| Compound | Space group | Method | Calculated largest spacing between adjacent energy levels near the Fermi level [eV] | Calculated HOMO-LUMO energy gap ΔE_HL [eV] |
|---|---|---|---|---|
| SrYAgSe3 | C2/m | HSE06 hybrid DFT | 1.583 | 1.583 |